Calculated properties

amorphous In-Ga oxide (In:Ga = 1:2), O atom (bonded to 3 Ga; 2.39 Å from the defect) at interstitial H (charge -1; as H on metal; nearest metals Ga at 1.6 Å, Ga at 2.2 Å, Ga at 2.6 Å, In at 2.8 Å and Ga at 3.1 Å); HSE06 on r2SCAN geometries (remark: such values missed their lab check; a learned potential made the glass; usually not the lowest form at this charge); quadrupole coupling C_Q of ¹⁷O 5.02 MHz
amorphous indium zinc oxide with an atomic In:Zn ratio of 1:1, O atom (bonded to 2 In and 2 Zn; 2.77 Å from the defect) at an O vacancy with one H 2.2 Å away (charge -1; as H on metal; the missing O was bonded to 2 In and 1 Zn; the metals nearest to the vacant site are In at 1.6 Å, In at 1.8 Å, Zn at 2.3 Å, In at 3.2 Å and In at 3.3 Å); LAK on r2SCAN geometries (remark: such values missed their lab check; a learned potential made the glass; the structure isn't a minimum in HSE06; it may ionize in a larger cell; metals trap two of the electrons, and in HSE06 such forms are almost never as stable as charge +1); quadrupole coupling C_Q of ¹⁷O 2.61 MHz
amorphous gallium zinc oxide with an atomic Ga:Zn ratio of 2:1, O atom (bonded to 2 Ga and 1 Zn; 2.60 Å from the defect) at an O vacancy (charge 0; the missing O was bonded to 2 Ga and 1 Zn; nearest metals Ga at 1.2 Å, Ga at 1.5 Å, Zn at 2.7 Å, Ga at 3.5 Å and Zn at 3.6 Å); r2SCAN (remark: such values missed their lab check; a learned potential made the glass; includes a lasting rearrangement of the glass); quadrupole coupling C_Q of ¹⁷O 5.23 MHz; field-gradient asymmetry η 0.46
a-InGaZnO (In:Ga:Zn = 1:3:6), O atom (bonded to 1 Ga and 3 Zn; 3.71 Å from the defect) at an O vacancy (charge 0; the missing O was bonded to 1 Ga and 2 Zn; nearest metals Zn at 1.3 Å, Ga at 1.6 Å, Ga at 2.8 Å, Zn at 2.9 Å and Zn at 3.4 Å); r2SCAN (remark: such values missed their lab check; a learned potential made the glass); quadrupole coupling C_Q of ¹⁷O 5.72 MHz; field-gradient asymmetry η 0.57
a-InGaZnO (In:Ga:Zn = 1:1:2), O atom (bonded to 1 Ga and 2 Zn; 3.35 Å from the defect) at interstitial H (charge -1; as H on metal; nearest metals Zn at 1.6 Å, Ga at 1.8 Å, Zn at 2.9 Å, Ga at 3.0 Å and Ga at 3.3 Å); r2SCAN (remark: such values missed their lab check; a learned potential made the glass; usually not the lowest form at this charge; includes a lasting rearrangement of the glass); quadrupole coupling C_Q of ¹⁷O -3.66 MHz; field-gradient asymmetry η 0.83
amorphous In-Ga-Zn oxide (In:Ga:Zn = 2:1:2), O atom (bonded to 2 In and 2 Zn; 3.76 Å from the defect) at an O vacancy with one H 3.2 Å away (charge -1; as H on metal; the missing O was bonded to 1 In, 1 Ga and 2 Zn; the metals nearest to the vacant site are Ga at 1.5 Å, In at 1.9 Å, Zn at 2.2 Å, In at 3.0 Å and In at 3.6 Å); r2SCAN (remark: such values missed their lab check; a learned potential made the glass; metals trap two of the electrons, and in HSE06 such forms are almost never as stable as charge +1); quadrupole coupling C_Q of ¹⁷O -1.92 MHz; field-gradient asymmetry η 0.25
amorphous indium zinc oxide with an atomic In:Zn ratio of 5:1, O atom (bonded to 4 In at 2.15 to 2.32 Å), melt-quench model no. 6, without defects; r2SCAN (remark: such values missed their lab check; a learned potential made the glass); quadrupole coupling C_Q of ¹⁷O 1.79 MHz; field-gradient asymmetry η 0.57
a-InGaZnO (In:Ga:Zn = 2:1:3), O atom (bonded to 3 In and 1 Zn; 2.94 Å from the defect) at an O vacancy holding one H (charge +1; as H on metal; the missing O was bonded to 1 In and 2 Zn; nearest metals Zn at 1.8 Å, In at 2.0 Å, Zn at 2.6 Å, Zn at 3.4 Å and Zn at 3.4 Å); HSE06 on r2SCAN geometries (remark: such values missed their lab check; a learned potential made the glass); quadrupole coupling C_Q of ¹⁷O -2.86 MHz
amorphous In-Zn oxide (In:Zn = 1:5), O atom (bonded to 4 Zn; 1.71 Å from the defect) at interstitial H (charge -1; as a hydroxyl; nearest metals Zn at 2.4 Å, Zn at 2.4 Å, Zn at 2.4 Å, Zn at 2.6 Å and Zn at 2.7 Å); LAK on r2SCAN geometries (remark: such values missed their lab check; a learned potential made the glass; metals trap two of the electrons, and in HSE06 such forms are almost never as stable as charge +1; includes a lasting rearrangement of the glass); quadrupole coupling C_Q of ¹⁷O 3.74 MHz
amorphous gallium zinc oxide with an atomic Ga:Zn ratio of 1:1, O atom (bonded to 1 Ga and 2 Zn at 1.81 to 1.96 Å), melt-quench model no. 5, without defects; r2SCAN (remark: such values missed their lab check; a learned potential made the glass); quadrupole coupling C_Q of ¹⁷O 4.24 MHz; field-gradient asymmetry η 0.79
a-InGaZnO (In:Ga:Zn = 5:1:3), O atom (bonded to 2 In and 2 Zn; 3.09 Å from the defect) at interstitial H (charge -1; as H on metal; nearest metals In at 1.8 Å, In at 1.9 Å, Zn at 2.7 Å, Zn at 3.4 Å and In at 3.4 Å); HSE06 on r2SCAN geometries (remark: such values missed their lab check; a learned potential made the glass; usually not the lowest form at this charge; includes a lasting rearrangement of the glass); quadrupole coupling C_Q of ¹⁷O 2.98 MHz
a-InGaZnO (In:Ga:Zn = 2:3:1), O atom (neighbours Ga at 1.89 Å (which has 4 O), Ga at 1.92 Å (4 O), Zn at 2.10 Å (4 O); 1.84 Å from the defect) at an O vacancy holding one H (charge +1; as H on metal; the missing O was bonded to 2 Ga and 1 Zn; nearest metals Ga at 1.7 Å, Zn at 2.2 Å, Ga at 2.2 Å, Zn at 2.8 Å and Ga at 3.2 Å); LAK on r2SCAN geometries (remark: such values missed their lab check; a learned potential made the glass; includes a lasting rearrangement of the glass); quadrupole coupling C_Q of ¹⁷O 3.74 MHz; field-gradient asymmetry η 0.30
amorphous indium zinc oxide with an atomic In:Zn ratio of 1:2, O atom (bonded to 1 In and 3 Zn; 3.66 Å from the defect) at interstitial H (charge +1; as a hydroxyl; nearest metals Zn at 2.2 Å, In at 2.5 Å, In at 2.7 Å, Zn at 2.8 Å and Zn at 2.9 Å); r2SCAN (remark: such values missed their lab check; a learned potential made the glass); quadrupole coupling C_Q of ¹⁷O -2.05 MHz; field-gradient asymmetry η 0.83
a-InGaZnO (In:Ga:Zn = 3:1:2), O atom (bonded to 1 In and 2 Ga; 2.88 Å from the defect) at an O vacancy holding one H (charge -1; as H on metal; the missing O was bonded to 1 In, 1 Ga and 2 Zn; nearest metals Ga at 2.0 Å, Zn at 2.1 Å, Zn at 2.1 Å, In at 2.5 Å and Ga at 3.3 Å); HSE06 on r2SCAN geometries (remark: such values missed their lab check; a learned potential made the glass; it may ionize in a larger cell; metals trap two of the electrons, and in HSE06 such forms are almost never as stable as charge +1); quadrupole coupling C_Q of ¹⁷O 6.30 MHz
a-InGaZnO (In:Ga:Zn = 5:1:6), O atom (bonded to 2 In and 1 Ga; 3.44 Å from the defect) at interstitial H (charge -1; as a hydroxyl; nearest metals Zn at 2.5 Å, Zn at 2.6 Å, Ga at 2.7 Å, In at 2.7 Å and In at 2.8 Å); r2SCAN (remark: such values missed their lab check; a learned potential made the glass; it may ionize in a larger cell; metals trap two of the electrons, and in HSE06 such forms are almost never as stable as charge +1; includes a lasting rearrangement of the glass); quadrupole coupling C_Q of ¹⁷O 4.67 MHz; field-gradient asymmetry η 0.44
amorphous gallium zinc oxide with an atomic Ga:Zn ratio of 1:2, O atom (bonded to 1 Ga and 2 Zn; to 1 Ga and 3 Zn without the defect; 3.58 Å from the defect) at an O vacancy holding one H (charge -1; as H on metal; the missing O was bonded to 3 Ga; nearest metals Ga at 1.5 Å, Ga at 1.9 Å, Ga at 2.0 Å, Zn at 2.5 Å and Zn at 3.4 Å); LAK on r2SCAN geometries (remark: such values missed their lab check; a learned potential made the glass; it may ionize in a larger cell; metals trap two of the electrons, and in HSE06 such forms are almost never as stable as charge +1); quadrupole coupling C_Q of ¹⁷O 3.84 MHz